LaIr2As2 (space group P4/nmm) / r2SCAN / electric field gradient (EFG) V_zz at lanthanum nuclei 0.31 ×10²¹ V/m² / magnitude of the La quadrupole coupling constant 1.53 MHz / highest zero-field quadrupole resonance frequency of the La nuclei 0.328 MHz
AuZrMg (space group P6₃/mmc) / r2SCAN / electric field gradient (EFG) V_zz at zirconium nuclei 0.21 ×10²¹ V/m²
OsCa₂NaO₆ (space group P2₁/c) / r2SCAN / electric field gradient (EFG) V_zz at osmium nuclei 19.8 ×10²¹ V/m² / EFG asymmetry parameter η at the Os site 0.32 / magnitude of the Os quadrupole coupling constant 412 MHz / highest zero-field quadrupole resonance frequency of the Os nuclei 209 MHz
IrAgK₂Cl₆ (space group R3̄) / r2SCAN+rVV10 / electric field gradient (EFG) V_zz at iridium nuclei -1.52 ×10²¹ V/m² / EFG asymmetry parameter η at the Ir site 0.00 / magnitude of the Ir quadrupole coupling constant 30.1 MHz / highest zero-field quadrupole resonance frequency of the Ir nuclei 15.0 MHz
Au₂Pd₄La₃ (space group C2/m) / r2SCAN / electric field gradient (EFG) V_zz at gold nuclei 21.7 ×10²¹ V/m² / EFG asymmetry parameter η at the Au site 0.69 / magnitude of the Au quadrupole coupling constant 287 MHz / highest zero-field quadrupole resonance frequency of the Au nuclei 155 MHz
Zn₂AuSr₈ (space group P1̄) / r2SCAN / electric field gradient (EFG) V_zz at gold nuclei 9.33 ×10²¹ V/m² / EFG asymmetry parameter η at the Au site 0.77 / magnitude of the Au quadrupole coupling constant 123 MHz / highest zero-field quadrupole resonance frequency of the Au nuclei 67.4 MHz / electric field gradient (EFG) V_zz at zinc nuclei 1.42 ×10²¹ V/m² / EFG asymmetry parameter η at the Zn site 0.83
Cu3AuZn6 (space group P21/m) / r2SCAN / electric field gradient (EFG) V_zz at gold nuclei -2.98 ×10²¹ V/m² / EFG asymmetry parameter η at the Au site 0.84 / magnitude of the Au quadrupole coupling constant 39.4 MHz / highest zero-field quadrupole resonance frequency of the Au nuclei 21.9 MHz
Hg₂TlRbBr₈ (space group P1̄) / r2SCAN+rVV10 / electric field gradient (EFG) V_zz at mercury nuclei -33.7 ×10²¹ V/m² / EFG asymmetry parameter η at the Hg site 0.66 / magnitude of the Hg quadrupole coupling constant 316 MHz / highest zero-field quadrupole resonance frequency of the Hg nuclei 169 MHz
SrCaCuAl (space group R3m) / r2SCAN+rVV10 / electric field gradient (EFG) V_zz at strontium nuclei -0.80 ×10²¹ V/m² / EFG asymmetry parameter η at the Sr site 0.00 / magnitude of the Sr quadrupole coupling constant 5.87 MHz / highest zero-field quadrupole resonance frequency of the Sr nuclei 0.978 MHz / electric field gradient (EFG) V_zz at calcium nuclei 0.79 ×10²¹ V/m² / EFG asymmetry parameter η at the Ca site 0.00
Hf4PtZn3 (space group Pmm2) / r2SCAN / electric field gradient (EFG) V_zz at platinum nuclei 29.7 ×10²¹ V/m² / EFG asymmetry parameter η at the Pt site 0.01
AuCuRb₂H₆ (space group I4/mmm) / r2SCAN / electric field gradient (EFG) V_zz at gold nuclei 86.1 ×10²¹ V/m² / EFG asymmetry parameter η at the Au site 0.00 / magnitude of the Au quadrupole coupling constant 1139 MHz / highest zero-field quadrupole resonance frequency of the Au nuclei 570 MHz
Ca2RhIrSi2 (space group Ibam) / r2SCAN / electric field gradient (EFG) V_zz at iridium nuclei 5.76 ×10²¹ V/m² / EFG asymmetry parameter η at the Ir site 0.37 / magnitude of the Ir quadrupole coupling constant 114 MHz / highest zero-field quadrupole resonance frequency of the Ir nuclei 58.1 MHz
PtHfSr (space group P4/nmm) / r2SCAN / electric field gradient (EFG) V_zz at hafnium nuclei 17.5 ×10²¹ V/m²
AuTiHf₂ (space group P4/mmm) / r2SCAN / electric field gradient (EFG) V_zz at gold nuclei -19.0 ×10²¹ V/m² / EFG asymmetry parameter η at the Au site 0.00 / magnitude of the Au quadrupole coupling constant 251 MHz / highest zero-field quadrupole resonance frequency of the Au nuclei 125 MHz
HgTeI (space group C2/m) / r2SCAN+rVV10 / electric field gradient (EFG) V_zz at mercury nuclei 24.3 ×10²¹ V/m² / EFG asymmetry parameter η at the Hg site 0.40 / magnitude of the Hg quadrupole coupling constant 227 MHz / highest zero-field quadrupole resonance frequency of the Hg nuclei 117 MHz
La₇S (space group Cmcm) / r2SCAN / electric field gradient (EFG) V_zz at sulfur nuclei 1.41 ×10²¹ V/m² / EFG asymmetry parameter η at the S site 0.87 / magnitude of the S quadrupole coupling constant 2.36 MHz / highest zero-field quadrupole resonance frequency of the S nuclei 1.32 MHz